Simulation summary

surface reaction Rh(CH2CHCH2)(ads) + O(ads) → Rh(ads) + CH2CH(CH2)O(ads) on Rh(211) by optB88-vdW//rev-vdW-DF2 (remark: the same calculation in rev-vdW-DF2 missed its lab check) -> activation barrier with respect to the separately adsorbed reactants 1.86 eV
reaction NH3* + F* → NH2* + HF* on the Al/Co-terminated CoAl(110) surface by optB88-vdW//rev-vdW-DF2 (remark: the same calculation in rev-vdW-DF2 missed its lab check; a lower minimum lies just before the saddle) -> activation barrier with respect to the separately adsorbed reactants 1.13 eV
surface step CH3C(CH2)C(CH3)CHO* + O* → CH3C(CH)C(CH3)CHO* + OH* on the (10-15) face of ruthenium by r2SCAN+rVV10//rev-vdW-DF2 (remark: the same calculation in rev-vdW-DF2 missed its lab check) -> activation barrier with respect to the separately adsorbed reactants 2.01 eV
reaction TiI4* + SiH3* → TiI3* + SiH3I* on Si-terminated TiSi(210) (axes b < c < a) by RPBE//rev-vdW-DF2 (remark: close to its periodic image, so may depend on the cell's size) -> activation barrier with respect to the separately adsorbed reactants 0.57 eV
surface step Ir(CH2CHCH2)(CO)3* + O* → Ir(CO)3* + CH2CH(CH2)O* on the (111) face of iridium by r2SCAN+rVV10//rev-vdW-DF2 (remark: the same calculation in rev-vdW-DF2 missed its lab check; a bond is so stretched that an adsorbate may be little more than its pieces; a ligand is bound by another atom than usual; the saddle is only one stage's, and another may be higher; the barrier may be far too high, as the path may not begin at the reactant's lowest pose; DFT didn't follow the whole path) -> activation barrier with respect to the separately adsorbed reactants 2.74 eV
surface step CH3C* + O* → CH2C* + OH* on the (321) face of molybdenum by optB88-vdW//rev-vdW-DF2 (remark: the same calculation in rev-vdW-DF2 missed its lab check) -> activation barrier with respect to the separately adsorbed reactants 1.25 eV
surface step CH3N(C)CH2CH(CH3)O* + O* → CH3N(C)CH2CH(CH2)O* + OH* on the (111) face of nickel by rev-vdW-DF2 (remark: this method missed its lab check) -> activation barrier with respect to the separately adsorbed reactants 1.90 eV